First-principles data

compound; space group; case; theory; remark; result
bixbyite In2O3; -; F_i center, spin magnetic moments of 1 and 0 μB in charge states 0 and -1, respectively; DD-r²SCAN; "one vibration describes it poorly; from an extrapolated curve; such values missed their lab check"; Huang Rhys factor (charge 0, from the geometry of charge -1) 56
wurtzite GaN; P63mc; S_N-F_N complex, total magnetic moment 0 μB for q = +3 and 1 μB for q = +2, metastable configuration at q = +3; DFT-r2SCAN; "one charge is never the lowest (negative U); the pair isn't bound at some charges; one vibration describes it poorly; from an extrapolated curve; such values missed their lab check"; Huang Rhys factor (charge +2, from the geometry of charge +3) 43
α-quartz GeO2; -; V_O center, spin magnetic moments of 0 and 1 μB in charge states +2 and +1, respectively; DFT-r2SCAN; "one charge is never the lowest (negative U); one vibration describes it poorly; from an extrapolated curve; such values missed their lab check"; Huang Rhys factor (charge +1, from the geometry of charge +2) 150
4H-SiC; P63mc; H_i-B_C complex, k configuration on the C sublattice, M(q = -1) = 1 μ_B, M(q = -2) = 0 μ_B; DFT-HSE06; "one charge is never the lowest (negative U); the pair isn't bound at some charges; one vibration describes it poorly; from an extrapolated curve; such values missed their lab check"; Huang Rhys factor (charge -2, from the geometry of charge -1) 16